| Crystal | Space group | Case | Theory | Remark | Result |
|---|---|---|---|---|---|
| ferroelectric LiNbO3 | - | Cu interstitial defect (Cu_i) | DFT-r2SCAN | the spin is unsure; a lower state may be missing; the guest may have taken a host atom's site | Cu local moment for q = +2 (PAW sphere) 0.68 μ_B |
| dissociative electron capture by gaseous AlH(SH) to form the AlH⁻ anion and neutral SH | - | - | ωB97M-V//ωB97X-D3(BJ) | not checked against measurements | thermochemical reaction threshold ΔE(0 K) 2.43 eV |
| yttrium–oxygen bond rupture by H2O2 in water, with the oxygen–oxygen bond preserved, for the Y(OH)2(H2O)–OSi(OH)3 cluster representing yttrium silicate | - | 3 further explicit waters, etchant at 1 mol/L, a path on which the metal first binds the new group | ωB97M-V/C-PCM//B3LYP-D4 | this method missed its lab check; includes the metal's uptake of water; the metal may hold too few waters; forms with a further bridge, which can be much lower, were left out | relative Gibbs energy of IM3 (bond unbroken, new non-aqua ligand on the metal center, separated reactants = 0, 25 °C) -72.0 kJ/mol; ΔG(isolated reactants → Y–O cleavage TS4) at 25 °C -45.0 kJ/mol; Gibbs free energy change from the separated reactants to the product complex at 25 °C -51.1 kJ/mol |
| amorphous oxide with a metal composition of In:Ga:Zn = 1:2:1 | - | O atom (bonded to 1 In, 1 Ga and 1 Zn at 1.85 to 2.13 Å), defect-free, quenched sample 2 | r2SCAN with semicore states | such values missed their lab check; a learned potential made the glass | ¹⁷O quadrupole coupling C_Q (eQV_zz/h) 4.33 MHz |
| hexagonal Ti | P63/mmc, No. 194 | W solute | PBEsol on r2SCAN geometries | the same calculation in r2SCAN missed its lab check on differences between solutes; this route is in doubt | activation energy for vacancy-mediated diffusion at equilibrium, referenced to the most stable site 2.65 eV |
| reduced-density amorphous InGaZnO4 (ρ = 5.53 g cm⁻³) | - | O atom (bonded to 1 Ga and 3 Zn at 1.84 to 2.21 Å), defect-free, quenched sample 5 | LAK on r2SCAN geometries | such values missed their lab check; a learned potential made the glass | ¹⁷O quadrupole coupling C_Q (eQV_zz/h) -4.26 MHz |
| reaction Rh(C2H4)2(acac)* → Rh(CH3C(O)CHC(CH2)O)(C2H4)2* + H* on Rh(211) | - | acac: acetylacetonate | optB88-vdW//rev-vdW-DF2 | this method puts whole depositions too far uphill | energy of reaction with all species adsorbed separately -1.19 eV |
| gaseous RuH2F | - | name: fluorodihydridoruthenium | ωB97M-V without VV10//ωB97X-D3(BJ) | not checked against measurements; a species has a lower, rearranged form | isotropic static electronic polarizability 5.75 Å³ |
| Mn in place of Ti at the (011) twin boundary in C54-phase TiSi2 | - | 0.88 solute atoms per nm², with a the shortest axis and c the longest | DFT-r2SCAN | the solute's site lies off the boundary plane | minimum Mn–Si separation 2.43 Å; Bader partial charge on the Mn solute 0.33 e; solute-induced expansion normal to the boundary (relative to the clean boundary) -0.02 Å |
| amorphous In-Ga-Zn oxide (In:Ga:Zn = 2:1:2) | - | O atom (bonded to 1 In and 2 Ga; 3.79 Å from the defect) at interstitial H (charge -1; as H on metal; nearest metals Zn at 1.7 Å, Zn at 1.7 Å, In at 2.7 Å, In at 3.2 Å and Zn at 3.4 Å) | HSE06 on r2SCAN geometries | such values missed their lab check; a learned potential made the glass; usually not the lowest form at this charge | ¹⁷O quadrupole coupling C_Q (eQV_zz/h) 5.23 MHz |
| clean RuAl(110) slab | - | surface Ru atom (bonded to 6 Al and 4 Ru, and to C of the adsorbate; 0.1 Å above the adsorbate-free surface's top heavy atom; one of 2 alike) beside intact adsorbed RuCp2, coverage 1.00 per nm² | r2SCAN on r2SCAN+rVV10 geometries | at best metastable, as a reacted form is lower | net Bader charge of the ruthenium atom in the ground state -1.63 e; final-state partial charge on Ru from Bader analysis, including the charge of the core hole -1.47 e |
| aqueous cleavage of the Al-O bond of [AlF2(H2O)3-OH2]⁺ by water | - | 3 further explicit waters, in pure water, water exchange | PBE0-D3(BJ)/SMD//B3LYP-D4 | this method missed its lab check | G(reactant complex) − G(separated reactants) at 25 °C -11.4 kJ/mol; Gibbs free energy of activation for Al–O bond cleavage at 25 °C relative to the separated reactants 18.9 kJ/mol; Gibbs free energy change from the separated reactants to the product complex at 25 °C -11.5 kJ/mol |
| cluster of 2 Ru atoms on a single layer of 1T-SnS2 | - | - | r2SCAN+rVV10 | this method missed its lab check; reactions weren't searched for, so a lower one may exist | relative energy of the surface-bond-cleaving geometry versus the lowest-lying intact geometry -2.67 eV |
| fluorine-passivated α-Al2O3(0001) with 10.2 fluorine atoms per nm² | - | reaction Al(py)2* + 3 F* → Al vacancy + AlF3(py)2(g) (py = pyridine) at a top Al atom (originally bonded to 3 F and 3 O), in a rebuilt form of the surface, 1.37 nm² cell | ωB97M-V//r2SCAN+rVV10 | not checked against measurements; a state may be metastable; the starting site has a lower form; the surface has many rebuilt forms, and lower ones may exist | desorption energy of the etching product 5.16 eV |
| amorphous oxide with a metal composition of In:Ga:Zn = 4:1:1 | - | In atom (bonded to 5 O; 2.57 Å from the defect) at an O vacancy (charge +2; the missing O was bonded to 4 In; nearest metals In at 2.3 Å, In at 2.3 Å, In at 2.5 Å, In at 2.6 Å and Ga at 3.7 Å) | HSE06 on r2SCAN geometries | such values missed their lab check, which had only other elements; a learned potential made the glass | ¹¹⁵In quadrupolar coupling constant C_Q 286 MHz |
| gas-phase reaction Zr(OMe)4(NHMe2) → Zr(OMe)4 + HNMe2 | - | - | a collision-limit estimate on CCSD(T)//PBE0-D3(BJ) | not checked against measurements | upper limit of log10 k∞ (k∞ in s⁻¹) at 200 °C 9.4; upper limit of log10 k∞ (k∞ in s⁻¹) at 300 °C 10.8; upper limit of log10 k∞ (k∞ in s⁻¹) at 400 °C 11.8 |